Simulation summary

calcium titanosilicate (space group C2/c), Ti_Si×, 32-atom supercell
functional: GGA-PBEsol
average outward breathing displacement of the defect's nearest neighbours: 0.153 Å
maximum host-atom displacement: 0.186 Å

ZrOSe (space group P4/nmm), V_Zr×, 24-atom supercell
functional: r²SCAN
average outward breathing displacement of the defect's nearest neighbours: 0.224 Å
maximum host-atom displacement: 0.224 Å

Bi₄O₄Cl₃Br (space group Amm2), V_Bi× (site 2 of 3), 24-atom supercell
functional: GGA-PBE
average outward breathing displacement of the defect's nearest neighbours: 0.224 Å
maximum host-atom displacement: 0.332 Å

CoNi3Si8 (space group Cmmm), neutral Ni vacancy (site 2 of 2), 24-atom cell
functional: GGA-PBEsol
average outward breathing displacement of the defect's nearest neighbours: -0.070 Å
maximum host-atom displacement: 0.161 Å

Cu₇Ir (space group P4/mmm), V_Cu× (site 2 of 4), 32-atom supercell
functional: GGA-PBEsol
average outward breathing displacement of the defect's nearest neighbours: -0.033 Å
maximum host-atom displacement: 0.070 Å

Si₂CGe (space group R3m), Ge_C×, 28-atom supercell, +0.5% in-plane biaxial strain, (0001)-oriented in the ordered crystal's frame
functional: GGA-PBE
average outward breathing displacement of the defect's nearest neighbours: 0.342 Å
maximum host-atom displacement: 0.401 Å

SnSi₅C₆ (space group P31m), V_Si× (site 1 of 2), 36-atom supercell
functional: GGA-PBE
average outward breathing displacement of the defect's nearest neighbours: 0.146 Å
maximum host-atom displacement: 0.239 Å

GeSi₄C (space group P3m1), V_Si× (site 4 of 4), 24-atom supercell
functional: r²SCAN
average outward breathing displacement of the defect's nearest neighbours: -0.186 Å
maximum host-atom displacement: 0.194 Å